* Hf5Co2Au (I4/mcm), gallium substituting for gold (GaAu), 1 in 4: r²SCAN+SOC ΔE_sub 0.4 eV
* Zr2PdCu3In2 (P-4m2), tin substituting for indium (SnIn), 1 in 8: r²SCAN ΔE_sub 0.2 eV